Computed values

a-SiO₂ with OH coverage of 4.1 nm⁻², surface O atom (bonded to Si, and to Mo of the adsorbate; 0.4 Å below the adsorbate-free surface's top heavy atom) beside the adsorbed product of the step O-H* + O-MoCl4* → (O)2MoCl3* + HCl (earlier: MoCl5 binds at O-H and loses Cl as HCl), surface coverage 0.69 nm⁻² by HSE06 ΔSCF on r2SCAN+rVV10 geometries (remark: its lab check passed, but had no case like this; one small patch, and a learned potential made the glass; the surface is metastable, as it has a lower form; the product may have lower forms) => core-level O 1s binding energy (from the vacuum level of the adsorbate-free surface, calibrated to one measured line) 538.01 eV, core-level O 1s binding-energy shift (relative to the substrate's own line) -0.16 eV